DFT results

Q: What does r2SCAN+rVV10 give for defect-pyrochlore-type NaNbO3 (stress-free, space group Fd-3m) (remark: not checked against measurements; the defect-pyrochlore cell is probably only metastable; the defect-pyrochlore cell's phonons weren't tested)?
A: The shortest lattice constant is 10.379 Å, the middle lattice constant is 10.379 Å, the longest lattice constant is 10.379 Å, the volume per formula unit is 69.87 Å³ and the largest displacement from an ideal site is 0.06 Å.